First-principles data

hybrid DFT (HSE06) gives Al2 As5 Ga6 P3 (Pm) a theoretical maximum bandgap in the neighbourhood of the Fermi energy of 1.938 eV and a theoretical HOMO-LUMO gap of 1.938 eV.
WC gives Cs2HgF4 (I4/mmm) a theoretical maximum bandgap in the neighbourhood of the Fermi energy of 1.986 eV and a theoretical HOMO-LUMO gap of 1.986 eV.
hybrid DFT (HSE06) gives substitutional Sb on the Te site in a sheet of Mo2 S1 Se2 Te1 (12.5% Sb-doped) a theoretical maximum bandgap in the neighbourhood of the Fermi energy of 1.040 eV, a theoretical HOMO-LUMO gap of 0.650 eV, a total magnetic moment per cell of 1 μB and a maximum local spin moment of 0.308 μB.
PBEsol+SOC gives Ba2 O6 Se1 Sr1 (Fm-3m) a theoretical maximum bandgap in the neighbourhood of the Fermi energy of 2.686 eV and a theoretical HOMO-LUMO gap of 2.686 eV.
DFT (r2SCAN) predicts that a neutral missing O atom (site 8 of 8) in Cs1 H5 O8 P2 (P-1) (32-atom supercell) has a theoretical maximum bandgap in the neighbourhood of the Fermi energy of 6.661 eV and a theoretical HOMO-LUMO gap of 6.661 eV.
v2-sregTM gives the neutral He interstitial in As1 Cd3 I3 (Pm) (28-atom supercell) a theoretical maximum bandgap in the neighbourhood of the Fermi energy of 1.262 eV and a theoretical HOMO-LUMO gap of 1.262 eV.
hybrid DFT (HSE06) gives indium gallium aluminum arsenide (In2GaAl3As6) (P1) a theoretical maximum bandgap in the neighbourhood of the Fermi energy of 1.480 eV and a theoretical HOMO-LUMO gap of 1.480 eV.
hybrid DFT (HSE06) gives Na2LaSbTe4 (P2/m) a theoretical maximum bandgap in the neighbourhood of the Fermi energy of 1.351 eV and a theoretical HOMO-LUMO gap of 1.351 eV.